DFT results

Task: estimate the ωB97X-D3(BJ) result for gaseous Sc(OH)(OiPr)2 (name: hydroxodiisopropoxoscandium).
Answer: smallest scandium–oxygen internuclear separation (central atom to ligand) 1.872 Å, longest center-to-ligand Sc–O distance 1.888 Å, min ∠O-Sc-O 118 deg and maximum O-Sc-O angle 121 deg